Calculated properties

Within r2SCAN, Zn at the Co position (Zn(Co)) (7-fold site) in Co9S8 in No. 139 (1 out of 18) (remark: doubtful: it includes the strain energy of another functional's geometry) is found to have a substitutional energy of 0.86 eV.

ordered Cd0.5Zn0.5Cl2 in No. 12 was studied in GLLB-SC (remark: doubtful), where its mh* (harmonic average over directions) equals 1.537 m_0.

The (010) face of monoclinic ZrO2 in No. 14 (5.2 Å thick film) was studied in PBEsol (remark: doubtful: the cell's symmetry or starting geometry may have kept it from a lower structure), where its surface formation energy equals 2.43 J m⁻². Experimentally, ZrO2 (monoclinic, P21/c) has a mean surface energy of 3.4 J/m² (surface enthalpy, anhydrous surface, averaged over facets, calorimetry on nanoparticles).

Within LDA, In3AlGaAsSb4 in Cm is found to have a formation energy per atom of -0.15 eV per atom.

Sn2W in No. 180 was studied in SCAN (remark: doubtful: the gap is so narrow that the bands may be crossed or inverted), where its calculated Eg (direct) equals 0.493 eV.

NbTiCN in No. 156 was studied in PBEsol, where its mean atomic volume equals 10.5 Å3/atom.

Within r2SCAN, the (100) surface of CaRuO3 in Pnma (11.1 Å film) (remark: doubtful: it includes the strain energy of another functional's geometry) is found to have a surface formation energy of 1.47 J m⁻².

Within PBE, ordered AlP0.2As0.6Sb0.2 in No. 44 is found to have an electron effective mass of 0.21 m_0.